amorphous InGaZnO4 (cooled at 270 K/ps), In atom (bonded to 6 O; 3.69 Å from the defect) at interstitial H (charge -1; as H on metal; nearest metals Ga at 1.6 Å, Zn at 2.5 Å, Zn at 2.8 Å, Ga at 3.1 Å and Ga at 3.2 Å); LAK on r2SCAN geometries (remark: such values missed their lab check, which had only other elements; a learned potential made the glass; usually not the lowest form at this charge; the sign means little, as η is near 1); ¹¹⁵In NQCC (C_Q): 162 MHz
gas-phase DI channel e⁻ + GeHBr → 2e⁻ + GeBr⁺ + H; PBE0-D3(BJ)//ωB97X-D3(BJ) (remark: not checked against measurements); thermodynamic threshold energy at 0 K: 10.00 eV